Computed values

## O vacancy near the interface of a HfO2 and SiO2 bilayer on Si(001), HfO2 outermost, interface 3, second contact of SiO2 with HfO2, 1.7 Å into a-SiO2, site coordinated by 2 Si
TASK results
remark: one site in one model; a metastable level in HSE06; not converged with the cell's size; the same calculation in HSE06 missed its lab check
defect level (+2/+1) above EV of silicon: 0.76 eV

## interfacial Si vacancy (V_Si) at SiO2/Si(001), model 2, at a depth of 2.7 Å in the Si from interface 1
DFT-HSE06 results
remark: one site in one model; includes a wider rearrangement of the stack; this method missed its lab check
defect level (+1/0) above EV of silicon: 0.08 eV
defect level (0/-1) above EV of silicon: 0.64 eV